Simulation summary

| formula | symmetry | functional | result |
|---|---|---|---|
| LaScAs$_{2}$ | R$\bar{3}$m | r2SCAN meta-GGA | field gradient's asymmetry (As) 0.00; quadrupole coupling size (As) 2.01 MHz; highest NQR line (As) 1.01 MHz |
| Ba$_{3}$Ga$_{2}$Si$_{2}$ | Immm | r2SCAN meta-GGA | shear modulus 24.6 GPa; Young's modulus 60.7 GPa; Poisson ratio 0.23; density 4.71 g/cm³; hydrostatic bulk modulus 37.7 GPa; universal anisotropy index 0.61 |